DFT results

When hexagonal Hf₃N₈Si₃ (space group P6̄) is calculated with HSE06@PBE, the calculated smallest valence-to-conduction band gap at the same k-point is 3.506 eV. We ran hybrid DFT (HSE06) on orthorhombic Ga₂N₃Sc (space group Imm2) and found that its calculated smallest valence-to-conduction band gap at the same k-point is 3.836 eV.